formula & space group & case & method & result \\
\hline
SnHgLi$_{2}$TeSe$_{3}$ & Cm & - & DFT (PBEsol) & hole mass (harmonic mean over directions) 0.270 m_e \\
CuPSe & Pmn2$_{1}$ & - & HISS & theoretical band gap 0.0 eV \\
AlScYN$_{3}$ & P3m1 & uniaxial strain ε = -1.6% along [1-100] & DFT (r2SCAN) & theoretical band gap 0.7 eV \\
Co4HfTiSi4 & Cmmm & - & r2SCAN+rVV10 & volume 13 Å³/atom \\